Simulation summary

Compound & Space group & System & Method & Mean outward shift of the defect site's first shell of neighbours [Å] & Largest shift of a host atom [Å] \\
\hline
Hf4TiN5 & C2/m & neutral N vacancy (next to 6 Hf), 30-atom cell & PBEsol & 0.035 & 0.042 \\
orthorhombic ordered Sc$_{0.75}$Al$_{0.25}$N & Pmmm, No. 47 & neutral antisite Al on the Sc sublattice (Al$_{\mathrm{Sc}}$) (site 2 of 2), +0.75% equibiaxial strain in (100) ∥ cubic {110}, supercell size: 32 atoms & PBEsol & -0.064 & 0.081 \\
tetragonal strontium iron arsenide SrFe$_2$As$_2$ & I4/mmm, No. 139 & neutral Fe-site vacancy (V$_{\mathrm{Fe}}$), supercell of 25 atoms & PBEsol & -0.169 & 0.184 \\
hexagonal titanium tantalum aluminum carbide TiTaAlC & P6$_3$mc, No. 186 & neutral Ti-site vacancy (V$_{\mathrm{Ti}}$), supercell of 32 atoms & PBE & 0.069 & 0.071 \\
monoclinic ordered Mg$_{0.25}$Cd$_{0.5}$Zn$_{0.25}$O & Pm, No. 6 & neutral Cd-site vacancy (V$_{\mathrm{Cd}}$) (site 2 of 2), supercell of 32 atoms & PBEsol & 0.204 & 0.482 \\
tetragonal barium strontium hafnium oxide BaSr$_2$Hf$_3$O$_9$ & P4/mmm, No. 123 & neutral Hf-site vacancy (V$_{\mathrm{Hf}}$) (site 1 of 2), supercell of 30 atoms & PBEsol & 0.058 & 0.228 \\
monoclinic Ga$_5$N$_2$As$_3$ & Cm, No. 8 & neutral As-site vacancy (V$_{\mathrm{As}}$) (site 1 of 2), supercell of 30 atoms & r2SCAN & -0.326 & 0.580 \\
tetragonal SnCSi$_{14}$ & P$\bar{4}$2m, No. 111 & neutral Si-site vacancy (V$_{\mathrm{Si}}$) (site 5 of 5), supercell of 32 atoms & PBEsol & -0.332 & 0.450 \\
CdZn2Te3 & P3m1 & neutral Zn-on-Cd antisite, 24-atom cell & r2SCAN & -0.136 & 0.172 \\
monoclinic PdNb$_2$O$_3$S$_3$ & Cm, No. 8 & neutral O-site vacancy (V$_{\mathrm{O}}$) (site 2 of 3), supercell of 27 atoms & r2SCAN+D3(BJ) & -0.031 & 0.307 \\
orthorhombic ZnSiO$_3$ & Imm2, No. 44 & neutral O-site vacancy (V$_{\mathrm{O}}$) (site 3 of 4), supercell of 30 atoms & PBEsol & -0.059 & 0.073 \\
orthorhombic Cu$_3$PSe$_4$ & Pmn2$_1$, No. 31 & neutral P-site vacancy (V$_{\mathrm{P}}$), supercell of 32 atoms & r2SCAN & -0.077 & 0.183 \\
rhombohedral ordered Sc$_{0.6}$In$_{0.4}$N & R$\bar{3}$m, No. 166 & neutral N-site vacancy (V$_{\mathrm{N}}$) (site 3 of 3), supercell of 30 atoms & PBE & 0.100 & 0.105 \\
trigonal lithium gold phosphide Li$_2$AuP & P$\bar{3}$m1, No. 164 & neutral Au-site vacancy (V$_{\mathrm{Au}}$), +1.2% biaxial strain in the (0001) plane of the ordered structure, 72-atom supercell & PBEsol & -0.015 & 0.243 \\
rhombohedral ordered CoGe$_{0.25}$Si$_{0.75}$ & R3, No. 146 & neutral antisite Si on the Ge sublattice (Si$_{\mathrm{Ge}}$), supercell of 32 atoms & PBEsol & -0.025 & 0.034 \\
sinoite (Si$_2$N$_2$O) & - & neutral O-site vacancy (V$_{\mathrm{O}}$), supercell of 30 atoms & r2SCAN & -0.242 & 0.255 \\